* beryllium magnesium sulfide (BeMg3S4) (I-42m): GLLB-SC hole effective mass (harmonic mean over directions) 0.750 m_e
* BiInO3 (Pna21), +0.8% uniaxial strain along [010]: DFT (PBEsol) (remark: doubtful) hole effective mass (harmonic mean over directions) 2.707 m_e
* C3H3BrN2S3 (P21/m), -1.5% (001) biaxial strain, out-of-plane dimension fixed: r²SCAN+D3(BJ) hole effective mass (harmonic mean over directions) 2.348 m_e
* CsTlF2 (Amm2): DFT (r2SCAN) (remark: doubtful) hole effective mass (harmonic mean over directions) 0.891 m_e
* H6InGaN2F6 (Cm), biaxially strained by -1% in the (001) plane: DFT (PBEsol) (remark: doubtful) hole effective mass (harmonic mean over directions) 4.149 m_e
* perovskite cadmium titanate (Pnma), uniaxial strain ε = -0.8% along [001]: DFT (r2SCAN) hole effective mass (harmonic mean over directions) 4.728 m_e, median photon energy hν for optical transitions 5.548 eV, strain-induced change in total energy 0.607 meV/atom, uniaxial stress (+ tensile, − compressive) -2.022 GPa
* barium palladium sulfide (BaPdS2) (Cmcm), biaxially strained by -2% in the (001) plane: DFT-LDA (remark: doubtful) hole effective mass (harmonic mean over directions) 1.333 m_e
* hafnium oxide (HfO3) (Cmcm), +1% (010) biaxial strain, out-of-plane dimension fixed: rev-vdW-DF2 (remark: doubtful) hole effective mass (harmonic mean over directions) 3.331 m_e